Crystal  Space group  Case  Method  Remark  Result
Ni(CH2CHCH2)2* dissociation into Ni(CH2CHCH2)(CH2CCH2)* and H* on Si-terminated NiSi2(111) with 15.6 preadsorbed Ni atoms per nm²  -  lateral cell area: 1.15 nm²  optB88-vdW//rev-vdW-DF2  the same calculation in rev-vdW-DF2 missed its lab check on clean surfaces' barriers; an adsorbed state may be short-lived  ETS − EIS, with the adsorbed reactant as initial state 0.95 eV
reaction Co(EtCp)2* → Co(EtCp)* + (EtCp)* on Co/Si-terminated CoSi2(110)  -  -  rev-vdW-DF2  this method missed its lab check; DFT didn't follow the whole path  ETS − EIS, with the adsorbed reactant as initial state 1.92 eV; saddle-point energy with respect to the gaseous reactant 0.16 eV
gallium nitride  -  Sc_Ga-N_i pair, net charge +2, electron spin 1/2, roughly Cs local symmetry  HSE06 hybrid DFT  -  total gallium spin population 0.08 electrons; total nitrogen spin population 0.90 electrons; total scandium spin population 0.02 electrons
silver  Fm-3m  (001)[110] shear loading, all other σij = 0  r2SCAN meta-GGA  -  modulus of rigidity at low strain 42 GPa